Simulation summary

Calculations on a freestanding (111)-oriented cubic Fm-3m ZrO₂ thin film with a thickness of 5 cation layers (at +1.5% biaxial strain, bare, held to its symmetry) with r2SCAN+rVV10 (remark: not checked against measurements; keeps its phase only while its symmetry is held) yield a distance between cation planes 1 and 2, counting inward from the surface (average of top and bottom faces) of 2.836 Å and a distance between cation planes 2 and 3, counting inward from the surface (average of top and bottom faces) of 2.896 Å.